Computed values

r²SCAN gives a pair made of an interstitial hydrogen atom and gallium-site cadmium in α-GaN (charge 0, atom: N with 1 H at 1.03 Å, 3 Ga at 1.99 to 2.00 Å and 1 Cd at 2.36 Å, 1.0 Å from the defect) a ground-state Bader charge of N of -1.55 e and a change in N Bader charge relative to the perfect crystal of 0.06 e.
r2SCAN on r2SCAN+rVV10 geometries gives an O atom (bonded to C; one of 2 alike) of intact adsorbed dicobalt hexacarbonyl tert-butylacetylene on clean Ru(0001) (coverage = 0.63/nm2) (remark: partly dissociated, with a bond stretched by over 18%) a ground-state Bader charge of O of -1.14 e.
r2SCAN-D4//ωB97X-D3(BJ) gives the gas-phase addition Mo((CH3)3CN)2(N(CH3)2)2 + SiH4 → MoH(SiH3NC(CH3)3)((CH3)3CN)(N(CH3)2)2 (remark: not checked against measurements; part of the path wasn't followed, so the barrier may be higher) an enthalpy of activation at 298 K (singlet pathway, from separated reactants) of 65.9 kJ mol⁻¹.
RPBE//r2SCAN+rVV10 predicts that the reaction O-H* + B(OiPr)3 → O-B(OiPr)2* + iPrOH (first ligand exchange) on hydroxylated α-Al$_2$O$_3$(0001), with 15.3 bridging OH per nm² (slab area 1.37 nm² per cell) (remark: r2SCAN+rVV10 missed its lab check on barriers; a higher saddle may lie on the way; a lower path may exist) has an intrinsic activation energy (adsorbed state to transition state) of 1.98 eV, a ΔE‡ relative to separated reactants of 2.68 eV, a reverse barrier from the adsorbed products of 1.77 eV and an overall E$_a$ (max. rise from any state to a later state, incl. desorption) of 2.68 eV.
r2SCAN ΔSCF on r2SCAN+rVV10 geometries predicts that a surface O atom (bonded to H and Si, and to Al of the adsorbate; donating an H bond to O; level with the adsorbate-free surface's top heavy atom) beside the adsorbed product of the step O-H* + AlMe3 → O-AlMe2* + CH4 on α-quartz SiO2(10-10) with 7.6 vicinal silanols per nm² (coverage 0.76 per nm²) (remark: its lab check passed, but had no case like this; the product may have lower forms) has an E$_B$(O 1s) (adsorbate-free surface E$_{vac}$ = 0, calibrated to one experimental line) of 539.26 eV, an O 1s binding energy shift relative to the substrate peak of 1.14 eV, a ΔBE_initial(O 1s) vs. substrate peak of 0.94 eV and a final-state (screening) contribution to the O 1s binding energy shift from the substrate line of 0.20 eV.
r²SCAN gives an O atom (bonded to 3 Ga; 2.70 Å from the defect) at interstitial H (charge -1; as a hydroxyl; nearest metals Ga at 2.4 Å, Ga at 2.5 Å, Ga at 2.7 Å, Ga at 3.3 Å and Ga at 3.3 Å) in amorphous Ga$_2$O$_3$ (a-Ga$_2$O$_3$) (remark: such values missed their lab check; a learned potential made the glass; metals trap two of the electrons; includes a lasting rearrangement of the glass) a C_Q(¹⁷O) of 6.12 MHz and an EFG asymmetry parameter η of 0.53.
GGA-PBEsol predicts that WC [P-6m2, #187] (WC-type crystal, [2-1-13] tensile test, cell otherwise free to relax) has a σ$_{true}$ at 1% tensile strain of 7.20 GPa, a σ$_{true}$ at 2.5% tensile strain of 17.2 GPa, a σ$_{true}$ at 5% tensile strain of 31.6 GPa, a σ$_{true}$ at 7.5% tensile strain of 43.0 GPa, a σ$_{true}$ at 10% tensile strain of 51.5 GPa and a σ$_{true}$ at 12.5% tensile strain of 57.6 GPa.
RPBE ΔSCF on r2SCAN+rVV10 geometries predicts that a surface Ti atom (bonded to 8 Si, and to O of the adsorbate; 0.1 Å above the adsorbate-free surface's top heavy atom; one of 2 alike) beside intact adsorbed Ti(OiPr)4 on clean C54-TiSi$_2$(001) slab (coverage = 0.64/nm2) (remark: its lab check passed, but had no case like this; the thin slab distorts; the surface is metastable, as it has a lower form) has a Ti 2p3/2 binding energy shift relative to the substrate peak of 0.83 eV.
r2SCAN on HSE06 geometries predicts that zirconium-site platinum in monoclinic ZrO$_2$ [P2$_1$/c, #14] (charge -1, spin 1/2, about C1 symmetry, nucleus: O with 3 Zr at 2.08 to 2.19 Å and 1 Pt at 2.29 Å, 2.29 Å from the atom with the most spin) (remark: this charge is never the stable one; in a test radical the isotropic part was over 25% off the all-electron value) has an isotropic hyperfine interaction with the oxygen-17 nucleus of -99.1 MHz and a ¹⁷O anisotropic HFCC A$_{aniso}$ (A∥ = A$_{iso}$ + 2A_aniso) of -16.2 MHz.
LAK on r2SCAN geometries predicts that an O atom (bonded to 4 Zn; 2.85 Å from the defect) at an O vacancy holding two H (charge 0; as two H on metals; the missing O was bonded to 2 In and 2 Zn; nearest metals Zn at 1.9 Å, In at 2.2 Å, In at 2.5 Å, Zn at 2.7 Å and Zn at 3.6 Å) in a-In-Zn-O (cation ratio In:Zn = 1:5) (remark: such values missed their lab check; a learned potential made the glass) has a C_Q(¹⁷O) of 2.48 MHz.
HSE gives substitutional O at the C site near the interface between SiO$_2$ and the polar faces of 4H-SiC (C-terminated (000-1) 4H-SiC/SiO$_2$ interface 2, site 3.6 Å from it on the 4H-SiC side, bonded to 4 Si) (remark: one site in one model; a metastable level; this method missed its lab check) an optical charge-transition level from charge +2 to +1, relative to the 4H-SiC VBM of 2.03 eV, a relaxation energy after the vertical transition from charge +2 to +1 of 0.43 eV, an optical charge-transition level from charge +1 to +2, relative to the 4H-SiC VBM of 0.97 eV, a relaxation energy after the vertical transition from charge +1 to +2 of 0.62 eV and a configuration-coordinate difference ΔQ between the +2 and +1 charge states of 1.4 amu^½ Å.
r²SCAN gives SiC [F-43m, #216] (stretched equally in all directions within (111), thickness unconstrained) (remark: not checked against measurements) a theoretical biaxial strength at the first true-stress peak of 47.8 GPa, a biaxial engineering strain ε$_{peak}$ corresponding to the peak stress of 20 % and an ideal strength normalized by the biaxial modulus of 0.077.
PBEsol at r2SCAN's lattice gives a pair made of a gallium vacancy and gallium-site silicon in 3C-GaP (charge 0, Cs symmetry, local vibrational mode: the highest of 4, mainly a stretch of P-Si) (remark: the ground state's spin is unsure) a vibrational wavenumber in the harmonic approximation using a cell with 64 sites and a single k point of 459 1/cm.
r2SCAN+rVV10//rev-vdW-DF2 predicts that SiH$_3$N(CH$_3$)$_2$* → N(CH$_3$)$_2$* + SiH$_3$* on tetragonal MoSi$_2$(112) (Si-terminated) with 14.5 F/nm² preadsorbed (cell cross-section 1.24 nm^2) (remark: the same calculation in rev-vdW-DF2 missed its lab check on clean surfaces' barriers; the layer has a lower arrangement that the search missed; the barrier may be too high, as the path starts above the reactants' lowest state; the surface itself rearranges; the layer rearranges into a higher form than its reference, and a lower one may exist; may include a further rebuilding of the surface) has an E$_{TS}$ relative to the gas-phase reactant of 2.04 eV and a TS energy shift, covered minus clean surface, gas-referenced of 2.92 eV.
harmonic transition-state theory on r2SCAN+rVV10//rev-vdW-DF2 gives the reaction PtCl2(CO)2* → PtCl(CO)2* + Cl* on Si-terminated PtSi(011) (axes b < a < c) precovered with 5.7 I per nm² (1.58 nm² cell) (remark: the same calculation in rev-vdW-DF2 missed its lab check on clean surfaces' barriers; the surface itself rearranges; it may split as it lands; the barrier may be far too high, as the top wasn't joined to the reactant; no saddle, as the path falls straight to the products; may be too fast, as any rise to the separated fragments isn't counted) a log10 of the forward rate coefficient in s⁻¹ at 200 °C of 4.6, a log10 of the forward rate coefficient in s⁻¹ at 300 °C of 5.9 and a log10 of the forward rate coefficient in s⁻¹ at 400 °C of 6.9.
binary-encounter-Bethe (BEB) theory on G0W0 levels//ωB97X-D3(BJ) gives gaseous Fe(PF3) (name: (trifluorophosphine)iron) (remark: not checked against measurements; a ground state's spin is unsure) an electron-impact TICS at 50 eV of 9.51 Å², an electron-impact TICS at 70 eV of 10.5 Å², an electron-impact TICS at 100 eV of 10.8 Å², an electron-impact TICS at 200 eV of 9.60 Å², an electron-impact TICS at 500 eV of 6.33 Å² and an electron-impact TICS at 1000 eV of 4.04 Å².